We ran r2SCAN meta-GGA on a neutral Si vacancy (site 1 of 3) in La2Ir3PdSi4 (P-4m2) (30-atom cell) and found that its density of states within about 0.4 eV of the Fermi level is 0.621 states/eV per atom.